Computed values

Crystal & Symmetry & Method & Result \\
\hline
Pb$_{2}$BaS$_{3}$ & Immm & r2SCAN+rVV10 & mean effective mass m* of the heavier charge carrier 0.40 m0 \\
Sr3PbS4 & Pm-3m & r²SCAN & mean effective mass m* of the heavier charge carrier 0.24 m0 \\
As2Te3 & P21/c & r²SCAN & mean effective mass m* of the heavier charge carrier 0.71 m0 \\
SrNa$_{2}$SbH & P4/mbm & r2SCAN+rVV10 & mean effective mass m* of the heavier charge carrier 0.43 m0; electron–hole directional contrast 10.0 \\